Task: estimate the HSE06 result for the point defect Ti_i in monoclinic hafnium dioxide (space group P21/c, #14) (net spin 0 μB at charge +4 and 1 μB at charge +3) (remark: the host also self-traps holes; such values missed their lab check).
Answer: PL band width W(0 K) for hole capture by the +3 state 0.50 eV